Relaxed structures from a DFT study of La on Ta's site in a stack of amorphous Ta2O5 between TiN(001) electrodes with 5.2 more O per nm²

They can include metastable forms and reference structures, such as a clean host or a free molecule. Learned potentials proposed many of the starting structures, and made any amorphous part.

A periodic cell (LaN65O112Ta39Ti65), relaxed in r2SCAN:
282
Lattice="10.79 0 0 0 10.79 0 -1.1909 1.031 29.9205" pbc="T T T"
Ti 9.748 1.389 0.022
Ti 10.544 7.942 0.004
Ti 7.225 2.949 0.08
Ti 0.695 3.828 0.083
Ti 6.444 7.177 0.053
Ti 1.427 10.47 0.101
N 5.159 2.561 0.232
N 2.709 4.251 0.191
N 0.196 5.92 0.234
N 4.324 6.763 0.228
N 8.501 7.545 0.217
N 7.656 0.908 0.272
N 1.062 1.763 0.274
N 9.326 3.38 0.28
N 6.863 5.053 0.256
N 1.89 8.418 0.267
N 6.033 9.254 0.251
N 10.164 10.054 0.274
N 3.513 0.127 0.366
Ti 5.6 0.516 0.36
N 5.602 0.516 2.297
N 9.76 1.342 2.299
Ti 1.05 1.769 2.334
N 3.11 2.183 2.338
Ti 5.145 2.64 2.339
N 7.254 2.995 2.27
Ti 9.332 3.43 2.32
N 0.632 3.839 2.272
Ti 2.716 4.248 2.295
N 4.767 4.668 2.275
Ti 6.847 5.085 2.301
N 8.925 5.486 2.285
Ti 0.209 5.913 2.297
N 2.281 6.322 2.284
Ti 4.333 6.722 2.279
N 6.428 7.143 2.26
Ti 8.515 7.55 2.305
N 10.584 7.975 2.273
Ti 1.89 8.382 2.309
N 3.944 8.812 2.307
Ti 6.013 9.176 2.343
N 8.093 9.634 2.28
Ti 10.173 10.046 2.318
N 1.444 10.467 2.289
Ti 3.48 0.105 2.369
Ti 7.728 0.921 2.354
Ti 5.608 0.51 4.395
Ti 9.758 1.341 4.434
N 1.043 1.754 4.442
N 5.188 2.591 4.443
Ti 7.263 3 4.412
N 9.341 3.416 4.429
Ti 0.626 3.841 4.423
N 2.7 4.25 4.418
Ti 4.767 4.662 4.433
N 6.848 5.073 4.424
Ti 8.931 5.486 4.417
N 0.208 5.906 4.413
Ti 2.281 6.323 4.449
N 4.359 6.737 4.421
Ti 6.432 7.15 4.41
N 8.508 7.562 4.414
Ti 10.582 7.975 4.434
N 1.872 8.395 4.436
Ti 3.947 8.807 4.441
N 6.021 9.222 4.431
Ti 8.098 9.641 4.411
N 10.169 10.055 4.437
Ti 1.457 10.463 4.426
N 7.685 0.924 4.451
Ti 3.117 2.175 4.468
N 3.529 10.885 4.474
N 5.614 0.516 6.537
Ti 9.325 3.419 6.547
Ti 2.717 4.241 6.538
Ti 6.861 5.066 6.529
N 8.923 5.493 6.539
Ti 0.189 5.908 6.52
Ti 4.369 6.734 6.539
Ti 8.492 7.566 6.533
Ti 1.895 8.419 6.548
N 8.097 9.642 6.538
Ti 7.693 0.915 6.57
N 9.757 1.341 6.587
Ti 1.04 1.726 6.551
N 3.123 2.165 6.615
Ti 5.214 2.587 6.564
N 7.27 2.997 6.571
N 0.625 3.831 6.552
N 4.78 4.66 6.574
N 2.285 6.322 6.591
N 6.436 7.143 6.552
N -0.204 7.986 6.568
N 3.954 8.809 6.582
Ti 6.025 9.24 6.553
Ti 10.164 10.065 6.557
N 1.462 10.464 6.56
Ti 3.536 10.877 6.584
N 6.029 9.221 8.532
N 7.723 0.933 8.64
N 1.071 1.747 8.589
N 5.207 2.609 8.605
N 9.334 3.439 8.567
N 2.695 4.234 8.58
N 6.862 5.066 8.614
N 0.198 5.915 8.576
N 4.35 6.726 8.614
N 8.499 7.556 8.559
N 1.895 8.367 8.629
N 10.154 10.068 8.622
Ti -0.21 7.997 8.742
N 3.547 10.878 8.673
Ti 3.073 2.182 8.818
Ti 0.609 3.863 8.787
Ti 2.278 6.335 8.797
Ti 6.451 7.079 8.818
Ti 9.774 1.311 8.898
Ti 7.325 3.046 8.911
Ti 4.755 4.635 8.919
Ti 5.629 0.575 8.981
Ti 8.94 5.533 9.029
Ti 4.057 8.776 8.957
Ti 8.031 9.603 9.043
Ti 1.475 10.43 8.998
O 0.488 3.809 10.543
O -0.358 7.991 10.546
O 6.404 7.138 10.577
O 5.569 0.595 10.658
O 10.023 1.5 10.693
O 7.528 3.166 10.691
O 4.527 4.483 10.689
O 2.174 6.149 10.701
O 4.504 8.838 10.716
O 7.631 9.39 10.703
O 1.565 10.411 10.694
O 3.095 2.212 10.78
O 8.967 5.806 10.776
La 3.556 10.792 11.828
Ta 0.142 2.554 12.014
Ta 9.631 7.24 12.045
Ta 6.213 8.412 12.022
Ta 3.907 3.364 12.146
O 5.638 2.776 12.396
Ta 1.902 5.687 12.447
Ta 7.495 3.31 12.606
O 1.779 3.649 12.628
O 9.485 3.38 12.748
O 7.938 7.724 12.706
O 0.054 5.971 12.827
O 5.551 6.891 13.002
O -0.295 8.698 12.975
O 6.666 10.171 13.016
O 0.466 1.031 13.124
O 3.756 4.961 13.217
O 2.492 7.206 13.266
O 4.532 9.04 13.264
O 7.058 4.866 13.437
O 2.209 10.052 13.642
O 3.687 1.932 13.728
O 7.576 2.016 13.962
Ta 0.262 10.11 14.056
O 9.136 10.528 14.229
Ta 5.561 5.752 14.454
Ta 3.178 8.593 14.469
Ta 7.38 10.998 14.475
O 1.165 8.394 15.119
O 5.208 3.885 15.244
O 4.174 6.919 15.374
Ta 4.24 2.317 15.479
O 6.868 6.571 15.51
O 5.669 0.889 15.571
O 6.986 9.649 15.87
O 3.814 9.693 15.895
O 0.292 10.567 15.922
O 2.616 3.145 15.976
O 9.448 7.891 15.974
O 0.648 5.644 16.363
Ta 7.691 8.014 16.647
O 8.718 1.068 16.742
Ta 0.496 7.471 16.666
O 0.21 2.675 16.905
Ta 5.191 10.284 17.091
Ta -0.152 0.934 17.325
O 4.02 1.297 17.341
Ta 1.57 4.118 17.274
O 2.327 7.756 17.286
O 5.593 8.315 17.31
O 5.443 5.483 17.525
Ta 4.028 6.901 17.47
O 2.975 5.303 17.627
O 7.484 3.214 17.695
O 8.142 6.457 17.949
Ta 7.04 4.961 18.225
O 8.242 8.959 18.183
O 1.44 11.212 18.325
O 6.495 11.163 18.263
Ta 7.953 1.497 18.481
O -0.116 7.834 18.455
O 2.374 2.923 18.746
O 4 10.042 18.716
O 0.469 4.51 18.87
O 9.682 0.83 19.002
Ta 3.024 1.049 19.149
O 4.23 7.367 19.252
Ta 9.114 7.934 19.607
O 6.856 4.965 20.003
O 8.136 2.516 20.173
O 4.613 1.476 20.317
Ta 1.221 3.667 20.363
O 7.189 8.018 20.405
Ta 3.562 8.771 20.374
O 9.008 6.361 20.606
O 1.838 1.844 20.813
O 2.585 10.44 20.766
O 2.503 4.836 20.911
O 9.366 9.172 20.998
O 7.003 10.846 20.972
O 2.578 7.518 21.276
O -0.393 3.638 21.358
O 5.267 6.099 21.539
Ta 7.15 6.378 21.514
O 4.869 9.024 21.599
Ta 5.629 1.122 21.886
Ta 8.554 3.246 21.868
Ta 7.703 9.425 22.016
Ta 3.5 5.929 22.233
O 6.675 2.524 22.331
O 7.966 4.909 22.51
Ta 2.107 11.542 22.502
O 7.194 7.739 22.901
O 4.053 1.465 22.979
O 0.465 11.03 23.137
O 3.995 4.361 23.183
O 6.014 10.359 23.247
O 9.185 2.201 23.294
O 1.746 5.836 23.257
O 1.861 2.457 23.376
O 8.709 10.236 23.351
O 4.06 7.301 23.509
O 2.981 10.002 23.479
Ta 4.564 9.105 23.701
Ta 3.385 2.998 24.42
Ta 9.718 11.533 24.403
Ta 1.444 5.925 25.028
O 0.533 7.645 25.009
O 5.23 3.052 25.275
O 2.535 4.301 25.444
O -0.172 5.066 25.498
O 4.855 8.784 25.545
O 0.327 1.416 25.584
O 3.073 1.485 25.696
O 8.388 1.264 25.762
O 9.622 10.027 25.846
O 7.942 4.288 25.858
O 5.571 5.939 25.932
O 2.747 6.969 26.03
Ta 6.157 4.2 26.346
O 1.38 9.868 26.293
O 9.267 7.245 26.379
Ta -0.013 8.601 26.516
Ta 9.203 5.466 26.737
Ta 4.448 7.255 26.676
Ta 1.715 11.7 26.823
Ta 8.863 11.221 27.409
O 1.953 2.552 28.034
O 0.854 7.641 28.02
O 5.936 3.768 28.114
O 3.814 5.893 28.09
O 7.706 6.043 28.053
O 9.444 9.277 28.136
O 7.156 10.733 28.094
O 0.004 11.483 28.134
O 8.636 2.223 28.179
O -0.57 4.868 28.177
O 5.115 8.201 28.162
O 2.788 10.559 28.17
Ti 1.938 3.099 29.705
Ti 3.578 5.696 29.806
Ti 7.697 6.427 29.772
Ti 1.092 7.425 29.783
Ti 2.773 9.95 29.806
Ti 6.87 10.689 29.903

A periodic cell (LaN65O112Ta39Ti65), relaxed in r2SCAN:
282
Lattice="10.79 0 0 0 10.79 0 -1.1909 1.031 29.9205" pbc="T T T"
Ti 6.362 7.195 0.038
Ti 7.142 2.97 0.059
Ti 0.614 3.847 0.064
Ti 1.342 10.491 0.076
N 5.077 2.581 0.221
N 2.625 4.273 0.18
N 6.783 5.07 0.244
N 0.113 5.939 0.219
N 4.242 6.782 0.217
N 8.417 7.567 0.205
N 1.806 8.437 0.248
N 5.953 9.273 0.239
N 3.429 0.148 0.347
Ti 5.517 0.534 0.345
N 7.572 0.928 0.261
N 0.978 1.782 0.253
N 9.241 3.401 0.267
N 10.079 10.073 0.259
Ti 3.391 0.13 2.349
N 5.517 0.539 2.281
Ti 7.643 0.945 2.343
N 9.671 1.366 2.288
Ti 0.961 1.794 2.314
N 3.026 2.208 2.316
Ti 5.061 2.665 2.326
N 7.168 3.019 2.261
Ti 9.247 3.456 2.308
N 0.545 3.864 2.258
Ti 2.628 4.273 2.281
N 4.684 4.693 2.268
Ti 6.766 5.109 2.287
N 8.839 5.51 2.282
Ti 0.12 5.934 2.281
N 2.195 6.344 2.271
Ti 4.25 6.746 2.265
N 6.343 7.166 2.25
Ti 8.428 7.572 2.291
N 10.497 7.997 2.261
Ti 1.801 8.405 2.289
N 3.858 8.836 2.288
Ti 5.929 9.199 2.33
N 8.006 9.657 2.273
Ti 10.085 10.068 2.305
N 1.356 10.491 2.27
Ti 5.516 0.534 4.38
N 7.59 0.952 4.432
Ti 9.659 1.371 4.433
N 0.956 1.786 4.411
Ti 3.035 2.213 4.434
N 5.102 2.62 4.435
Ti 7.17 3.036 4.405
N 9.251 3.446 4.42
Ti 0.544 3.868 4.404
N 2.616 4.276 4.408
Ti 4.684 4.693 4.429
N 6.76 5.104 4.426
Ti 8.837 5.514 4.416
N 0.12 5.93 4.403
Ti 2.196 6.349 4.436
N 4.271 6.765 4.412
Ti 6.34 7.176 4.395
N 8.416 7.587 4.409
Ti 10.49 7.994 4.42
N 1.781 8.422 4.406
Ti 3.858 8.83 4.415
N 5.929 9.247 4.428
Ti 8.002 9.66 4.406
N 10.076 10.081 4.406
Ti 1.37 10.499 4.405
N 3.44 10.916 4.453
N 5.517 0.542 6.53
Ti 7.561 0.948 6.53
Ti 0.969 1.782 6.515
Ti 9.235 3.462 6.535
Ti 2.627 4.262 6.529
Ti 0.098 5.915 6.52
Ti 4.3 6.766 6.539
Ti 8.372 7.586 6.539
N 10.489 8.006 6.532
Ti 1.809 8.453 6.509
N 3.856 8.845 6.539
N 7.996 9.668 6.543
Ti 10.069 10.085 6.494
N 1.368 10.504 6.543
N 9.653 1.371 6.565
N 3.045 2.205 6.58
Ti 5.122 2.621 6.562
N 7.179 3.036 6.569
N 0.54 3.859 6.552
N 4.697 4.694 6.58
Ti 6.773 5.113 6.557
N 8.829 5.526 6.556
N 2.198 6.343 6.57
N 6.338 7.18 6.551
Ti 5.922 9.254 6.565
Ti 3.456 10.932 6.566
N 0.961 1.797 8.502
N 1.747 8.428 8.533
N 7.597 0.949 8.608
N 5.134 2.626 8.626
N 9.282 3.465 8.574
N 2.622 4.262 8.584
N 6.775 5.134 8.65
N 0.119 5.904 8.568
N 4.26 6.76 8.61
N 8.387 7.602 8.579
N 5.929 9.246 8.578
N 10.066 10.086 8.558
N 3.427 10.965 8.627
Ti 9.598 1.316 8.713
Ti 2.172 6.306 8.744
Ti -0.251 8.062 8.668
Ti 0.534 3.792 8.846
Ti 3.103 2.243 8.923
Ti 4.708 4.715 8.88
Ti 3.777 8.823 8.94
Ti 1.336 10.588 8.894
Ti 5.552 0.519 9.011
Ti 7.243 3.085 8.966
Ti 8.856 5.59 8.989
Ti 6.294 7.215 9.014
Ti 8.003 9.633 8.97
O -0.281 8.009 10.466
O 9.607 1.17 10.601
O 0.681 3.388 10.642
O 2.073 6.194 10.634
O 3.472 8.898 10.59
O 1.272 11.058 10.601
O 7.63 3.237 10.687
O 4.616 4.599 10.678
O 7.835 9.474 10.745
O 5.486 11.125 10.691
O 3.309 2.299 10.797
O 8.972 5.867 10.754
O 6.171 7.476 10.765
Ta 0.127 1.866 11.672
La 3.341 10.881 11.876
Ta 9.748 7.261 11.98
Ta 4.243 3.477 12.188
Ta 6.703 8.769 12.206
O 5.94 2.716 12.352
Ta 1.885 5.78 12.4
O 9.68 2.924 12.615
Ta 7.76 3.292 12.651
O 2.356 4.031 12.713
O 4.852 9.259 12.745
O 0.07 5.984 12.846
O 8.143 7.692 12.83
O -0.168 8.779 12.803
O 0.961 0.815 13.073
O 4.702 4.954 13.306
O 2.894 7.012 13.314
O 7.133 10.281 13.296
O 7.426 4.935 13.455
O 5.879 7.429 13.732
O 2.542 9.628 13.742
O 3.957 2.041 13.78
O 7.738 2.139 14.144
Ta 0.609 9.858 14.116
Ta 4.03 8.33 14.196
O 9.561 10.691 14.264
Ta 5.953 5.649 14.586
Ta 7.877 11.163 14.828
O 0.974 8.072 14.937
Ta 4.514 2.337 15.543
O 5.599 3.858 15.489
O 4.42 6.711 15.505
O 4.314 9.521 15.628
O 5.914 0.927 15.698
O 7.19 9.638 15.936
O 2.935 3.28 16.03
O 0.514 10.274 16.027
O 7.136 6.147 16.085
O 9.469 7.755 16.072
O 0.702 5.521 16.317
O 8.827 0.96 16.627
O 0.491 2.481 16.646
Ta 0.567 7.366 16.601
Ta 7.78 8.021 16.844
O 2.421 7.775 17.131
Ta 5.346 10.261 17.107
Ta 0.024 0.828 17.248
Ta 1.656 4.05 17.228
O 4.09 1.203 17.287
O 5.746 8.284 17.387
Ta 4.039 6.821 17.498
O 7.689 3.262 17.654
O 2.87 5.352 17.816
O 5.352 5.356 17.824
Ta 7.131 5.038 18.06
O 8.278 6.571 18.242
O 8.456 9.03 18.258
O 1.514 11.144 18.342
O 6.639 11.168 18.267
Ta 8.059 1.567 18.462
O 0.036 7.717 18.485
O 2.465 2.863 18.729
O 4.083 10.018 18.683
O 0.398 4.244 18.754
O 9.824 1.014 18.902
Ta 3.108 1.028 19.14
O 4.279 7.402 19.242
Ta 9.294 7.829 19.63
O 7.111 4.944 19.887
O 8.039 2.378 20.188
O 4.641 1.424 20.325
Ta 1.178 3.579 20.317
O 7.279 7.955 20.374
Ta 3.597 8.76 20.361
O 2.623 10.424 20.746
O 1.833 1.798 20.799
O 9.15 6.368 20.779
O 2.4 4.811 20.872
O 9.417 9.154 21.016
O 6.961 10.747 21.006
O 2.602 7.492 21.238
O -0.454 3.557 21.287
O 5.284 5.989 21.433
Ta 7.184 6.315 21.436
O 4.901 8.983 21.598
Ta 5.629 1.041 21.926
Ta 8.512 3.202 21.867
Ta 7.755 9.33 21.965
Ta 3.512 5.886 22.147
O 6.673 2.444 22.378
O 7.928 4.841 22.515
Ta 2.091 11.5 22.483
O 7.213 7.668 22.856
O 4.005 1.429 22.957
O 3.953 4.307 23.115
O 0.44 10.995 23.13
O 1.747 5.844 23.211
O 9.181 2.201 23.298
O 5.944 10.341 23.309
O 1.815 2.417 23.356
O 4.097 7.217 23.449
O 2.952 9.937 23.442
O 8.672 10.213 23.351
Ta 4.541 9.046 23.678
Ta 3.338 2.98 24.376
Ta 9.687 11.498 24.367
Ta 1.412 5.923 24.97
O 0.489 7.646 24.981
O 5.183 3.032 25.248
O 2.493 4.297 25.39
O -0.216 5.071 25.462
O 4.817 8.733 25.53
O 0.282 1.409 25.569
O 8.346 1.256 25.737
O 3.027 1.479 25.683
O 7.895 4.282 25.841
O 9.575 10.022 25.838
O 5.509 5.905 25.931
O 2.699 6.961 25.99
Ta 6.108 4.172 26.324
O 1.331 9.867 26.286
O 9.215 7.246 26.355
Ta -0.058 8.595 26.487
Ta 9.165 5.464 26.694
Ta 4.391 7.232 26.665
Ta 1.662 11.709 26.798
Ta 8.8 11.227 27.379
O 1.882 2.568 28.014
O 7.648 6.057 28.028
O 0.792 7.643 28.007
O 5.864 3.771 28.1
O 3.724 5.892 28.083
O 9.369 9.281 28.12
O 7.082 10.749 28.072
O -0.071 11.495 28.116
O 8.556 2.234 28.158
O -0.637 4.877 28.16
O 5.039 8.198 28.152
O 2.724 10.57 28.163
Ti 1.856 3.116 29.682
Ti 7.62 6.443 29.735
Ti 3.493 5.711 29.798
Ti 1.011 7.443 29.769
Ti 2.691 9.968 29.796
Ti 8.473 2.439 29.914
Ti 9.27 8.994 29.902
Ti 6.791 10.708 29.872

A periodic cell (LaN65O112Ta39Ti65), relaxed in r2SCAN:
282
Lattice="10.79 0 0 0 10.79 0 -1.1909 1.031 29.9205" pbc="T T T"
Ti 9.689 1.395 0.001
Ti 6.389 7.183 0.037
Ti 7.168 2.958 0.066
Ti 0.642 3.832 0.056
Ti 1.37 10.476 0.084
N 1.006 1.77 0.249
N 5.102 2.567 0.216
N 2.652 4.257 0.168
N 6.807 5.057 0.241
N 0.14 5.927 0.211
N 4.267 6.77 0.205
N 8.444 7.553 0.2
N 1.831 8.423 0.237
N 5.977 9.26 0.231
N 3.457 0.133 0.341
Ti 5.545 0.52 0.344
N 7.599 0.914 0.257
N 9.268 3.388 0.262
N 10.105 10.059 0.251
N 6.371 7.149 2.245
Ti 3.422 0.111 2.347
N 5.546 0.521 2.281
Ti 7.67 0.926 2.342
N 9.701 1.349 2.28
Ti 0.992 1.775 2.313
N 3.054 2.189 2.318
Ti 5.087 2.647 2.322
N 7.196 3.001 2.259
Ti 9.276 3.437 2.303
N 0.574 3.846 2.251
Ti 2.657 4.255 2.274
N 4.711 4.674 2.259
Ti 6.792 5.092 2.285
N 8.866 5.493 2.272
Ti 0.151 5.919 2.276
N 2.223 6.326 2.261
Ti 4.275 6.728 2.257
Ti 8.457 7.557 2.287
N 10.524 7.98 2.252
Ti 1.83 8.387 2.284
N 3.887 8.817 2.28
Ti 5.956 9.18 2.326
N 8.034 9.639 2.269
Ti 10.113 10.051 2.3
N 1.385 10.473 2.261
Ti 5.551 0.511 4.379
N 7.626 0.93 4.439
Ti 9.695 1.349 4.415
N 0.984 1.762 4.417
Ti 3.064 2.187 4.447
N 5.133 2.596 4.429
Ti 7.203 3.009 4.405
N 9.282 3.423 4.416
Ti 0.569 3.849 4.406
N 2.645 4.255 4.399
Ti 4.714 4.668 4.42
N 6.791 5.08 4.422
Ti 8.869 5.493 4.405
N 0.15 5.911 4.395
Ti 2.226 6.327 4.421
N 4.302 6.741 4.404
Ti 6.375 7.156 4.393
N 8.446 7.566 4.407
Ti 10.517 7.974 4.414
N 1.811 8.397 4.402
Ti 3.89 8.809 4.411
N 5.961 9.226 4.424
Ti 8.034 9.642 4.404
N 10.106 10.06 4.413
Ti 1.396 10.469 4.397
N 3.47 10.89 4.448
N 5.556 0.515 6.523
Ti 7.632 0.924 6.549
Ti 0.975 1.742 6.52
Ti 9.261 3.43 6.536
N 0.569 3.839 6.535
Ti 2.665 4.257 6.518
Ti 6.806 5.088 6.547
N 8.863 5.501 6.531
Ti 0.128 5.909 6.502
Ti 4.324 6.733 6.529
Ti 8.417 7.557 6.539
N 10.517 7.984 6.543
Ti 1.831 8.408 6.51
N 3.889 8.813 6.528
N 8.033 9.643 6.549
Ti 10.096 10.068 6.521
N 1.396 10.47 6.521
N 9.695 1.349 6.567
N 3.069 2.175 6.59
Ti 5.165 2.589 6.559
N 7.214 3.008 6.577
N 4.731 4.663 6.566
N 2.23 6.319 6.566
N 6.374 7.151 6.554
Ti 5.963 9.236 6.559
Ti 3.479 10.89 6.553
N 1.791 8.354 8.534
N 7.664 0.931 8.641
N 1.01 1.763 8.55
N 5.167 2.589 8.599
N 9.289 3.445 8.563
N 2.648 4.252 8.565
N 0.153 5.913 8.573
N 4.3 6.706 8.592
N 8.429 7.565 8.588
N 5.969 9.223 8.559
N 10.071 10.066 8.581
N 3.466 10.914 8.624
Ti 0.559 3.862 8.746
N 6.807 5.095 8.656
Ti -0.239 7.986 8.713
Ti 3.041 2.184 8.788
Ti 2.231 6.301 8.818
Ti 9.714 1.336 8.899
Ti 7.277 3.033 8.904
Ti 4.727 4.648 8.892
Ti 6.347 7.155 8.944
Ti 3.862 8.774 8.888
Ti 1.365 10.462 8.883
Ti 5.572 0.52 8.987
Ti 8.034 9.626 8.966
Ti 8.878 5.558 9.082
O 0.537 3.772 10.524
O -0.282 7.968 10.531
O 3.705 8.746 10.556
O 1.358 10.394 10.561
O 5.497 0.404 10.668
O 10.011 1.497 10.688
O 3.112 2.236 10.749
O 7.584 3.119 10.696
O 4.576 4.444 10.665
O 6.236 7.385 10.711
O 7.805 9.455 10.741
O 9.001 5.82 10.813
O 2.235 6.158 10.759
La 3.333 10.771 11.702
Ta 0.255 2.513 11.946
Ta 4.007 3.324 12.137
Ta 9.865 7.238 12.096
Ta 6.7 8.641 12.15
O 5.744 2.734 12.4
Ta 2.08 5.674 12.513
Ta 7.589 3.285 12.593
O 1.906 3.683 12.612
O 0.926 0.94 12.84
O 9.597 3.275 12.767
O 0.216 5.91 12.84
O 8.148 7.62 12.83
O 4.898 9.315 12.771
O -0.07 8.656 13.011
O 3.958 4.959 13.167
O 7.09 4.911 13.325
O 7.159 10.181 13.263
O 2.601 7.147 13.536
O 5.636 7.252 13.491
O 3.775 1.921 13.738
O 2.522 9.669 13.667
O 7.691 2.039 14.002
Ta 0.652 10.131 14.039
Ta 3.976 8.358 14.14
O 9.528 10.589 14.305
Ta 5.787 5.649 14.602
Ta 7.81 11.089 14.759
O 5.317 3.849 15.334
O 0.875 0.597 15.511
Ta 4.329 2.253 15.485
O 4.348 6.727 15.499
O 5.821 0.899 15.639
O 0.829 8.848 15.559
O 4.243 9.473 15.631
O 7.032 6.28 15.794
O 7.166 9.576 15.924
O 2.705 3.131 15.989
O 9.452 7.623 16.161
O 0.856 5.692 16.287
O 8.823 0.988 16.532
Ta 0.573 7.506 16.799
Ta 7.74 7.959 16.819
O 0.151 2.863 16.993
Ta -0.015 1.063 17.075
Ta 5.271 10.267 17.085
Ta 1.667 4.181 17.222
O 4.028 1.176 17.262
O 2.466 7.707 17.33
O 5.704 8.248 17.376
Ta 4.142 6.839 17.545
O 7.725 3.2 17.715
O 3.136 5.23 17.69
O 5.587 5.41 17.93
O 6.609 11.095 18.217
O 1.453 11.171 18.162
O 8.242 6.439 18.252
O 8.328 8.934 18.297
Ta 7.232 4.879 18.442
Ta 8.076 1.443 18.474
O -0.015 7.823 18.596
O 2.353 2.867 18.726
O 4.018 9.996 18.661
O 9.789 0.778 18.79
O 0.628 4.663 18.853
Ta 2.966 0.987 19.113
O 4.33 7.355 19.318
Ta 9.199 7.91 19.74
O 8.128 2.241 20.18
O 4.572 1.451 20.257
Ta 1.221 3.663 20.31
O 7.285 4.694 20.263
Ta 3.563 8.741 20.357
O 7.24 7.958 20.503
O 2.546 10.41 20.689
O 1.757 1.791 20.754
O 9.126 6.435 20.887
O 2.537 4.741 20.955
O 9.337 9.25 21.05
O 6.895 10.779 20.965
O -0.486 3.635 21.187
O 2.602 7.46 21.247
O 5.366 5.99 21.521
O 4.851 9.022 21.594
Ta 7.231 6.358 21.693
Ta 5.57 1.127 21.838
Ta 8.48 3.299 21.797
Ta 7.64 9.422 22.032
O 6.613 2.553 22.237
Ta 3.563 5.896 22.212
Ta 2.045 11.54 22.455
O 8.005 4.895 22.715
O 3.996 1.459 22.928
O 7.165 7.751 23.01
O 0.407 11.048 23.107
O 9.137 2.244 23.206
O 4.011 4.354 23.209
O 1.783 5.85 23.227
O 1.822 2.462 23.32
O 5.949 10.378 23.258
O 2.92 9.983 23.412
O 8.631 10.287 23.358
O 4.109 7.283 23.464
Ta 4.516 9.116 23.686
Ta 3.33 2.984 24.406
Ta 9.651 11.59 24.363
Ta 1.403 5.932 24.981
O 0.486 7.65 24.973
O 5.172 3.034 25.28
O 2.463 4.28 25.411
O -0.225 5.075 25.452
O 4.764 8.794 25.537
O 0.274 1.438 25.552
O 8.343 1.3 25.733
O 3.019 1.466 25.66
O 9.572 10.055 25.817
O 7.892 4.279 25.853
O 5.525 5.938 25.918
O 2.702 6.95 25.991
Ta 6.104 4.195 26.332
O 9.211 7.251 26.339
O 1.324 9.873 26.259
Ta -0.079 8.61 26.475
Ta 9.162 5.468 26.698
Ta 4.397 7.25 26.661
Ta 1.654 11.699 26.794
Ta 8.816 11.233 27.38
O 1.905 2.553 28.007
O 7.664 6.055 28.03
O 0.793 7.655 27.985
O 5.88 3.779 28.102
O -0.62 4.877 28.149
O 3.75 5.901 28.071
O 5.072 8.195 28.143
O 9.384 9.285 28.105
O 2.727 10.56 28.145
O 7.105 10.745 28.067
O -0.054 11.492 28.105
O 8.578 2.23 28.158
Ti 1.883 3.101 29.677
Ti 7.645 6.433 29.745
Ti 1.031 7.436 29.748
Ti 3.517 5.702 29.791
Ti 2.715 9.956 29.783
Ti 9.295 8.983 29.897
Ti 6.815 10.696 29.872
